Computed values

Within transition-state theory on rev-vdW-DF2//r2SCAN+rVV10, aniline adsorbed on wurtzite-structure (B4) CoO(0001) with 5.7 bridging OH per nm², standing in for the native oxide of cobalt (A = 1.40 nm² per cell) (remark: not checked against measurements; includes a rearrangement of the surface; this method nearly closes the oxide's gap) is found to have an Ea(molecular desorption, 250 °C) in the Arrhenius rate law of 1.33 eV, a log10 k_des (k_des in s⁻¹) for desorption of the intact molecule at 150 °C of 2.1, a log10 k_des (k_des in s⁻¹) for desorption of the intact molecule at 250 °C of 5.2, a log10 k_des (k_des in s⁻¹) for desorption of the intact molecule at 350 °C of 7.2 and a log10 k_des (k_des in s⁻¹) for desorption of the intact molecule at 450 °C of 8.7. Within transition-state theory on rev-vdW-DF2//r2SCAN+rVV10, bis(ethylcyclopentadienyl)ruthenium adsorbed on a full inhibitor layer of iodoethane (bound by EtI → C2H5* + I*; 2.7 per nm²), less one molecule per cell, on Cu(111) (clean surface) (lateral cell area 1.48 nm², under 10 Pa of gas) (remark: not checked against measurements; with estimated vibrations) is found to have a log10(θ) at adsorption-desorption equilibrium for the intact molecule, 250 °C, reactions ignored of -6.2. Within r2SCAN with semicore states, an O atom (bonded to 1 In, 1 Ga and 1 Zn at 1.95 to 2.03 Å) in amorphous-phase InGaZnO4 (melt-quench model no. 2, without defects) (remark: such values missed their lab check; a learned potential made the glass; the sign means little, as η is near 1) is found to have a nuclear quadrupole coupling constant C_Q of ¹⁷O of -4.81 MHz. a free-standing (100) film of 2 cation layers cut from brookite (Pbca) TiO2 (indexed on a 9.2 × 5.4 × 5.1 Å cell, bare) was studied in PBEsol on r2SCAN+rVV10 geometries (remark: not checked against measurements; these methods wrongly put other TiO2 phases below rutile), where its E_bulk(parent crystal) − E_bulk(rutile, P42/mnm) equals -41.9 meV per cation. Within rev-vdW-DF2, the band of the rock of CH3 bonded to N (the lower in wavenumber of 2 such; 4 modes per cell) at the reacting site after the step O-H* + Hf(NEtMe)4 → O-Hf(NEtMe)3* + HNEtMe on amorphous SiO2 with 4.1 OH per nm² (1.5 nm² cell) (remark: such values missed their lab check in r2SCAN+rVV10; one small patch, and a learned potential made the glass; the product may have lower forms) is found to have a harmonic vibrational frequency (intensity-weighted average) of 1102 cm-1. Within PBE0-D3(BJ)/SMD//B3LYP-D4, hydrolysis of the Si–O bond in the SiO2 cluster model Si(OH)3-OSi(OH)3 by H2O in aqueous solution (competing associative path, not the lowest found, 3 extra explicit waters, pure water) (remark: this method missed its lab check) is found to have a Gibbs free energy of activation ΔG‡ at 25 °C for the greatest climb from the reactants or any previously reached minimum of 80.7 kJ mol⁻¹. Al(C2H5)* + H* → Al* + C2H6* on Al/Ni-terminated NiAl(110) was studied in harmonic transition-state theory on r2SCAN+rVV10//rev-vdW-DF2 (remark: the same calculation in rev-vdW-DF2 missed its lab check on barriers), where its log10 k_fwd (s⁻¹ per site, unit coverages) at 200 °C equals -6.8, its log10 k_fwd (s⁻¹ per site, unit coverages) at 300 °C equals -3.3, its log10 k_fwd (s⁻¹ per site, unit coverages) at 400 °C equals -0.9 and its log10 of the reverse rate constant in s⁻¹ at 300 °C, per site at unit coverages equals 3.9. Within a mean-field microkinetic model on rev-vdW-DF2 (worse than guessing on published processes), the Mo(EtBz)2/(CH3)3CNH2 thermal ALD process for Mo on Mo(110) (doses: 10 Pa for 2 s then 100 Pa for 10 s, with 5 s purges, PhEt: ethylbenzene) (remark: this model missed its lab check; the model has no sink for the precursor's carbon, so any that stays limits growth; no growth of Mo, with solid C favoured; that may be false, as this functional puts deposition too far uphill) is found to have a net Mo GPC at 200 °C of 0.00 atoms/nm², a net Mo GPC at 300 °C of 0.00 atoms/nm² and a net Mo GPC at 400 °C of 0.00 atoms/nm². the gas-phase dissociation P(O)H → PH + O was studied in B2GP-PLYP-D3(BJ)//ωB97X-D3(BJ) (remark: not checked against measurements), where its BDE at 0 K equals 5.73 eV. Within LAK with a full core hole on r2SCAN geometries, an O atom (neighbours Ga at 1.82 Å (which has 4 O), Zn at 2.03 Å (4 O), In at 2.13 Å (5 O), Zn at 2.37 Å (5 O)) in amorphous 1:3:2 indium-gallium-zinc oxide (quenched configuration 4, free of defects, after an energy-lowering rearrangement, broadening width 1 eV, measured ZnO peak used as the energy calibration standard) (remark: such values missed their lab check; a learned potential made the glass) is found to have an O K-edge absorption onset at a cross section of 0.25 Mb of 532.24 eV, an absorption-weighted mean photon energy ⟨E⟩ at the O K edge from 528 to 548 eV of 538.40 eV, an O K-edge XAS peak position (1st of 3 peaks) of 534.3 eV, an O K-edge absorption peak energy (2nd of 3 peaks) of 537.5 eV and a photon energy at the 3rd of 3 O K-edge absorption maxima of 539.3 eV. Within optB88-vdW//rev-vdW-DF2, BN on Ni/Si-terminated NiSi(111) (remark: the same calculation in rev-vdW-DF2 missed its lab check) is found to have a formation energy relative to BH3(g), NH3(g) and H2(g) of -1.16 eV. CH3C(C)OH* → CH3C(C)O* + H* on Ru/Si-terminated RuSi(110) with the CsCl structure was studied in harmonic transition-state theory on rev-vdW-DF2 (remark: this method missed its lab check on barriers), where its log10 of the forward rate coefficient in s⁻¹ at 200 °C equals 8.9, its log10 of the forward rate coefficient in s⁻¹ at 300 °C equals 9.7, its log10 of the forward rate coefficient in s⁻¹ at 400 °C equals 10.3 and its log10 of the reverse rate constant in s⁻¹ at 300 °C, per site at unit coverages equals 8.8.